1T-platinum diselenide (P3̄m1), ε_[112̄0] = +1%, uniaxial by HSE12s+SOC => calculated band gap 0.00 eV; vs experiment: PtSe2 (1T, P-3m1): band gap = 0.62 eV (film, bilayer, scanning tunneling spectroscopy)
RbYLuF₇ (Amm2), lattice parameters set to CsYLuF₇ values by DFT-HSE06 => calculated band gap 8.65 eV